First-principles data

vapor-phase oxidative addition (OA) step IrCl₃ + Si₂H₆ → Ir(SiH₃)₂Cl₃ | PW6B95-D3(BJ)//ωB97X-D3(BJ) (remark: the same calculation in ωB97M-V missed its lab check on transition metals' reaction enthalpies; a species has a lower, rearranged form; strong spin-orbit coupling is left out) | reaction enthalpy ΔH$_{r}$ (298 K): -172.0 kJ mol⁻¹
gas-phase oxidative addition Ir(EtCp)(CO) + CH3CH2I → Ir(C2H5)(EtCp)I(CO) | PBE0-D3(BJ)//ωB97X-D3(BJ) (remark: the same calculation in ωB97M-V missed its lab check on transition metals' reaction enthalpies; strong spin-orbit coupling is left out) | reaction enthalpy ΔH$_{r}$ (298 K): -269.6 kJ mol⁻¹
gas-phase oxidative addition Ir(hfac)(CO) + CH$_{4}$ → IrH(hfac)(CH$_{3}$)(CO), hfac: hexafluoroacetylacetonate | PBE0-D3(BJ)//ωB97X-D3(BJ) (remark: the same calculation in ωB97M-V missed its lab check on transition metals' reaction enthalpies) | reaction enthalpy ΔH$_{r}$ (298 K): -129.9 kJ mol⁻¹
the gas-phase ligand exchange Al(C2H5)2Cl + Zn(C2H5)2 → Al(C2H5)3 + Zn(C2H5)Cl | ωB97M-V//ωB97X-D3(BJ) (remark: not checked against measurements) | reaction enthalpy ΔH$_{r}$ (298 K): 12.5 kJ mol⁻¹ | Gibbs free energy change for the reaction at 100 °C and 1 bar: 15.2 kJ mol⁻¹ | Gibbs free energy change for the reaction at 200 °C and 1 bar: 16.0 kJ mol⁻¹ | Gibbs free energy change for the reaction at 300 °C and 1 bar: 16.9 kJ mol⁻¹ | Gibbs free energy change for the reaction at 400 °C and 1 bar: 17.7 kJ mol⁻¹
the gas-phase protolysis Zr(OH)3Cl + H2O → Zr(OH)4 + HCl | PBE0-D3(BJ)//ωB97X-D3(BJ) (remark: the same calculation in ωB97M-V missed its lab check on transition metals' reaction enthalpies) | reaction enthalpy ΔH$_{r}$ (298 K): 45.1 kJ mol⁻¹
SiH$_{2}$Cl + GeH$_{3}$Cl abstraction channel of the gas-phase SiH$_{2}$Cl$_{2}$ + GeH$_{3}$ reaction | ωB97M-V//ωB97X-D3(BJ) | reaction enthalpy ΔH$_{r}$ (298 K): 60.5 kJ mol⁻¹ | Gibbs free energy change for the reaction at 100 °C and 1 bar: 56.9 kJ mol⁻¹ | Gibbs free energy change for the reaction at 200 °C and 1 bar: 56.0 kJ mol⁻¹ | Gibbs free energy change for the reaction at 300 °C and 1 bar: 55.1 kJ mol⁻¹ | Gibbs free energy change for the reaction at 400 °C and 1 bar: 54.1 kJ mol⁻¹
the gas-phase oxidative addition Ni(CO)3 + HBr → NiHBr(CO)3 | ωB97M-V//ωB97X-D3(BJ) (remark: this method missed its lab check on transition metals' reaction enthalpies) | reaction enthalpy ΔH$_{r}$ (298 K): -7.5 kJ mol⁻¹ | Gibbs free energy change for the reaction at 100 °C and 1 bar: 45.2 kJ mol⁻¹ | Gibbs free energy change for the reaction at 200 °C and 1 bar: 59.9 kJ mol⁻¹ | Gibbs free energy change for the reaction at 300 °C and 1 bar: 74.5 kJ mol⁻¹ | Gibbs free energy change for the reaction at 400 °C and 1 bar: 89.0 kJ mol⁻¹
Nb(CH$_{3}$)$_{3}$Cl$_{2}$ + SiH$_{3}$N(CH$_{3}$)$_{2}$ → Nb(N(CH$_{3}$)$_{2}$)(CH$_{3}$)$_{2}$Cl$_{2}$ + SiH$_{3}$CH$_{3}$ (ligand exchange, gas phase) | PBE0-D3(BJ)//ωB97X-D3(BJ) (remark: not checked against measurements) | reaction enthalpy ΔH$_{r}$ (298 K): -86.6 kJ mol⁻¹
the gas-phase protolysis Ga(CH3)3 + HBr → Ga(CH3)2Br + CH4 | r2SCAN-D4//ωB97X-D3(BJ) | reaction enthalpy ΔH$_{r}$ (298 K): -165.8 kJ mol⁻¹
homogeneous gas-phase silylation step HfI$_{4}$ + Si$_{2}$Cl$_{6}$ → Hf(SiCl$_{3}$)I$_{3}$ + SiCl$_{3}$I | PW6B95-D3(BJ)//ωB97X-D3(BJ) (remark: not checked against measurements; an atom bridges the metal and another atom in the product) | reaction enthalpy ΔH$_{r}$ (298 K): 99.9 kJ mol⁻¹
vapor-phase oxidative addition (OA) step PtCl₂(CO) + HBr → PtHBrCl₂(CO) | ωB97M-V//ωB97X-D3(BJ) (remark: this method missed its lab check on transition metals' reaction enthalpies) | reaction enthalpy ΔH$_{r}$ (298 K): -20.3 kJ mol⁻¹ | Gibbs free energy change for the reaction at 100 °C and 1 bar: 30.8 kJ mol⁻¹ | Gibbs free energy change for the reaction at 200 °C and 1 bar: 44.6 kJ mol⁻¹ | Gibbs free energy change for the reaction at 300 °C and 1 bar: 58.2 kJ mol⁻¹ | Gibbs free energy change for the reaction at 400 °C and 1 bar: 71.6 kJ mol⁻¹
the gas-phase protolysis TaBr5 + CH3CH2OH → Ta(CH3CH2O)Br4 + HBr | PBE0-D3(BJ)//ωB97X-D3(BJ) (remark: the same calculation in ωB97M-V missed its lab check on transition metals' reaction enthalpies) | reaction enthalpy ΔH$_{r}$ (298 K): -38.3 kJ mol⁻¹
gas-phase abstraction Pt(CH3)2(cod) + NH2 → Pt(CH2)(CH3)(cod) + NH3, cod: 1,5-cyclooctadiene | PBE0-D3(BJ)//ωB97X-D3(BJ) (remark: the same calculation in ωB97M-V missed its lab check on transition metals' reaction enthalpies) | reaction enthalpy ΔH$_{r}$ (298 K): -44.4 kJ mol⁻¹
the gas-phase abstraction SiH(N(CH3)2)3 + NH2 → Si(N(CH3)2)3 + NH3 | r2SCAN-D4//ωB97X-D3(BJ) | reaction enthalpy ΔH$_{r}$ (298 K): -57.3 kJ mol⁻¹
gas-phase oxidative addition Mo(EtCp)2 + CH3OH → MoH(CH3O)(EtCp)2 | r2SCAN-D4//ωB97X-D3(BJ) (remark: the same calculation in ωB97M-V missed its lab check on transition metals' reaction enthalpies) | reaction enthalpy ΔH$_{r}$ (298 K): -126.5 kJ mol⁻¹
gas-phase reaction Rh[MeC(NMe)2](CO)$_{2}$ + O → Rh(CH$_{3}$NC(CH$_{2}$)NCH$_{3}$)(CO)$_{2}$ + OH, Me-amd: N,N'-dimethylacetamidinate | PBE0-D3(BJ)//ωB97X-D3(BJ) (remark: the same calculation in ωB97M-V missed its lab check on transition metals' reaction enthalpies) | reaction enthalpy ΔH$_{r}$ (298 K): -35.2 kJ mol⁻¹
gas-phase ligand exchange Mo((CH3)3CN)2(N(CH3)2)2 + SiH2Cl2 → MoH((CH3)3CN)2(N(CH3)2) + SiHCl2N(CH3)2 | PBE0-D3(BJ)//ωB97X-D3(BJ) (remark: not checked against measurements) | reaction enthalpy ΔH$_{r}$ (298 K): -17.7 kJ mol⁻¹
gas-phase formation of Nb(C$_{2}$H$_{5}$)(CH$_{3}$O)$_{4}$ and Zn(C$_{2}$H$_{5}$)(CH$_{3}$O) from Nb(CH$_{3}$O)$_{5}$ and Zn(C$_{2}$H$_{5}$)$_{2}$ via ligand exchange | r2SCAN-D4//ωB97X-D3(BJ) (remark: not checked against measurements) | reaction enthalpy ΔH$_{r}$ (298 K): 69.6 kJ mol⁻¹
gas-phase formation of WH$_{4}$Cl$_{2}$ and HCl from WH$_{3}$Cl$_{3}$ and H$_{2}$ by protonolysis | r2SCAN-D4//ωB97X-D3(BJ) (remark: the same calculation in ωB97M-V missed its lab check on transition metals' reaction enthalpies) | reaction enthalpy ΔH$_{r}$ (298 K): 107.0 kJ mol⁻¹
gas-phase formation of Hf(NH$_{2}$)$_{2}$F$_{2}$ and HF from Hf(NH$_{2}$)F$_{3}$ and NH$_{3}$ by protonolysis | PW6B95-D3(BJ)//ωB97X-D3(BJ) (remark: the same calculation in ωB97M-V missed its lab check on transition metals' reaction enthalpies) | reaction enthalpy ΔH$_{r}$ (298 K): 111.5 kJ mol⁻¹
gas-phase abstraction Ir(acac)3 + H → Ir(CH3C(O)CHC(CH2)O)(acac)2 + H2, acac: acetylacetonate | PBE0-D3(BJ)//ωB97X-D3(BJ) (remark: the same calculation in ωB97M-V missed its lab check on transition metals' reaction enthalpies) | reaction enthalpy ΔH$_{r}$ (298 K): -37.7 kJ mol⁻¹
gas-phase formation of W(PH$_{2}$)Cl$_{5}$ and HCl from WCl$_{6}$ and PH$_{3}$ by protonolysis | r2SCAN-D4//ωB97X-D3(BJ) (remark: the same calculation in ωB97M-V missed its lab check on transition metals' reaction enthalpies) | reaction enthalpy ΔH$_{r}$ (298 K): 67.7 kJ mol⁻¹
vapor-phase protolysis MoO₂I₂ + (CH₃)₂NNH₂ -> MoO₂(CH₃N(CH₃)NH)I + HI | PW6B95-D3(BJ)//ωB97X-D3(BJ) (remark: the same calculation in ωB97M-V missed its lab check on transition metals' reaction enthalpies) | reaction enthalpy ΔH$_{r}$ (298 K): -1.4 kJ mol⁻¹
gas-phase protolysis TiH(CH3)Cp2 + H2 → TiH2Cp2 + CH4 | PBE0-D3(BJ)//ωB97X-D3(BJ) (remark: the same calculation in ωB97M-V missed its lab check on transition metals' reaction enthalpies) | reaction enthalpy ΔH$_{r}$ (298 K): -46.3 kJ mol⁻¹